{"compound": "rock salt ZnO with In on 8.33% of the cation sites and compensating vacancies on 4.17% of the cation sites", "system": "stress-free, one quasi-random Zn42In4O48 cell", "method": "GGA-PBEsol", "remark": "the same calculation in r2SCAN+rVV10 missed its lab check", "total energy relative to the wurtzite structure [meV per formula unit]": 145.4}
{"compound": "NaCl-type AlN with 8.33% Ga and 8.33% Lu substitution on the cation sublattice", "system": "σ = 0, single SQS configuration, Al₄₀Ga₄Lu₄N₄₈", "method": "r²SCAN", "remark": "the same calculation in r2SCAN+rVV10 missed its lab check", "total energy relative to the wurtzite structure [meV per formula unit]": 400.1}